DFT results

TlRbO (P4/nmm, no. 129); PBE0@PBE; calculated largest eigenvalue gap in the neighborhood of the Fermi level: 1.791 eV; calculated highest occupied to lowest unoccupied eigenvalue gap: 1.791 eV
TiZrHf₂O₈ (I4̄, no. 82), neutral H at an interstitial site (Hᵢ), 24-atom supercell; DFT-HSE06; calculated highest occupied to lowest unoccupied eigenvalue gap: 0.817 eV
Cd3AuP6 (P-1); DFT-PBEsol; cell volume per atom: 20.2 Å³/atom
ScBN₂ (001) (C2/m, no. 12), thickness t = 4.9 Å; DFT-PBEsol; WF: 4.67 eV
In₃PAs₂ (C2, no. 5); DFT (LDA); elastic-constant Debye temperature TD: 260.2 K
Au₂Co₂YAs₂ (Pm, no. 6); DFT-PBEsol; net spin moment: 0.02 μB/atom
PtHfS₄ (P2/m, no. 10), two-dimensional structure, 2 monolayers; DFT-PBEsol (remark: doubtful: the cells may differ in a second way, such as a distortion that only some of them made, so their differences needn't come from the stated change); ionization potential (IP): 6.23 eV
ordered In₀.₅Sc₀.₅N (010) (Pna2₁, no. 33), thickness t = 7.0 Å; DFT-PBEsol; ionization potential (IP): 4.40 eV